DFT results

Q: What does a mean-field microkinetic model on optB88-vdW//rev-vdW-DF2 (worse than guessing on published processes) give for thermal ALD of Rh on Rh(111) from Rh(EtCp)(cod), then HCHO (doses: 10 Pa for 2 s then 100 Pa for 10 s, with 5 s purges, cod: 1,5-cyclooctadiene) (remark: this model missed its lab check; the model has no sink for the precursor's carbon, so any that stays limits growth; no growth of Rh, with solid C favoured; that may be false, as this functional puts deposition too far uphill; not yet steady)?
A: The net number of Rh atoms deposited per unit area per cycle at 100 °C is 0.00 atoms/nm².